Calculations on holes in ordered CuGaTe1.5Se0.5 (space group #5) with HSE06 + SOC yield a Seebeck coefficient S at T = 900 K and doping concentration 1e+18 cm⁻³ of 612 μV K⁻¹, a Seebeck coefficient S at T = 900 K and doping concentration 1e+19 cm⁻³ of 416 μV K⁻¹, a Seebeck coefficient S at T = 900 K and doping concentration 1e+20 cm⁻³ of 230 μV K⁻¹ and a Seebeck coefficient S at T = 900 K and doping concentration 1e+21 cm⁻³ of 97 μV K⁻¹. With r²SCAN+U, we obtain for Ba3Nb2O9Ti (space group #164) a F_vib including zero-point energy at 50 K of 56 meV per atom, a F_vib including zero-point energy at 100 K of 54 meV per atom, a F_vib including zero-point energy at 200 K of 44 meV per atom, a F_vib including zero-point energy at 298 K of 25 meV per atom, a F_vib including zero-point energy at 600 K of -70 meV per atom and a F_vib including zero-point energy at 1000 K of -253 meV per atom. Calculations on Sc4SeS5 (space group C2/m) with HSE06 + SOC yield an intrinsic Seebeck coefficient at 600 K of -387 μV K⁻¹ and an intrinsic Seebeck coefficient at 900 K of -295 μV K⁻¹. Calculations on Co4Sc5Si10 (space group #127) with DFT-PBEsol yield a free-carrier plasma frequency of 2.9 eV, a square root of the mean-square Fermi velocity of 0.33 ×10⁶ m/s, a Fermi-level density of states g(E_F) summed over spin of 0.43 per eV per atom, a λ of 0.55, a transport electron-phonon coupling constant of 0.57 and a phonon energy at which the cumulative transport electron-phonon coupling reaches half its total of 20 meV. With HSE06 + SOC, we obtain for holes in Ga2S4Te (space group #87) a Seebeck coefficient S at T = 900 K and doping concentration 1e+18 cm⁻³ of 717 μV K⁻¹, a Seebeck coefficient S at T = 900 K and doping concentration 1e+19 cm⁻³ of 519 μV K⁻¹, a Seebeck coefficient S at T = 900 K and doping concentration 1e+20 cm⁻³ of 324 μV K⁻¹ and a Seebeck coefficient S at T = 900 K and doping concentration 1e+21 cm⁻³ of 147 μV K⁻¹. With DFT-r2SCAN, we obtain for CaCl2H2Yb (space group #99) a per-axis rms displacement of Ca atoms from equilibrium at 0 K of 0.052 Å, a per-axis rms displacement of Yb atoms from equilibrium at 0 K of 0.036 Å, a per-axis rms displacement of H atoms from equilibrium at 0 K of 0.134 Å and a per-axis rms displacement of Cl atoms from equilibrium at 0 K of 0.056 Å. With DFT-r2SCAN, we obtain for β-HfMo2O8 (space group C2/c) a slope of ω(P) for the highest-energy phonon of -0.5 cm-1/GPa, a −d ln ω_max/d ln V of -0.05 and a K of 98 GPa. Calculations on C2MnO6Sr (space group #148) with r²SCAN+U and HSE06 yield a strongest IR peak position of 1410 cm⁻¹, a maximum IR mode intensity of 6147 km/mol, a total integrated IR intensity of 7638 km/mol and a highest polar LO phonon frequency of 1561 cm⁻¹. Calculations on BaGa2H2 (space group #164) with DFT-r2SCAN (remark: without LO-TO splitting) yield an ω_max(Γ) of 1478 cm⁻¹. With DFT-r2SCAN, we obtain for HgNd2O4 (space group #12) a F_vib including zero-point energy at 50 K of 51 meV per atom, a F_vib including zero-point energy at 100 K of 48 meV per atom, a F_vib including zero-point energy at 200 K of 34 meV per atom, a F_vib including zero-point energy at 298 K of 11 meV per atom, a F_vib including zero-point energy at 600 K of -98 meV per atom and a F_vib including zero-point energy at 1000 K of -300 meV per atom. Calculations on MgNiCo3O8 (space group R-3m) (at 600 K) with r²SCAN+U yield a lattice thermal conductivity along the a axis of 11 W/mK, a lattice thermal conductivity along the b axis of 11 W/mK and a lattice thermal conductivity κ_l in the c direction of 4.5 W/mK. With DFT-r2SCAN, we obtain for B6C (space group #166) (at 600 kelvin) a phonon thermal conductivity of 47 W/mK, a lattice contribution to thermal conductivity in the isotopically pure limit of 51 W/mK, a lattice thermal conductivity including grain-boundary scattering (100 nm grains) of 27 W/mK, a lattice component of thermal diffusivity of 11 mm²/s, a volumetric heat capacity at constant volume of 4.14 MJ/(m³ K) and a mode-heat-capacity-weighted average anharmonic linewidth as a percentage of frequency of 0.54. Calculations on BaGeO8V2 (space group #12) with DFT-r2SCAN yield a minimum V–O interatomic distance of 1.66 Å, a minimum Ge–O interatomic distance of 1.86 Å and a minimum Ba–O interatomic distance of 2.75 Å. Calculations on BaSeS2 (space group P-421m) (at 600 K) with r²SCAN+rVV10 yield a lattice thermal conductivity along the a axis of 1.1 W/mK, a lattice thermal conductivity along the b axis of 1.1 W/mK and a lattice thermal conductivity κ_l in the c direction of 1.0 W/mK. With DFT-r2SCAN, we obtain for Ba2MgO3 (space group #15) a Ba phonon band center of 100 cm⁻¹, a Mg phonon band center of 375 cm⁻¹ and an O phonon band center of 319 cm⁻¹. With DFT-r2SCAN, we obtain for orthorhombic strontium stannate (space group #62) an electron polaron coupling constant α of 1.74, a stabilisation energy of the electron polaron of 107 meV, a polaron mass for electrons of 0.50 m0 and a mean longitudinal optical phonon energy of 60 meV.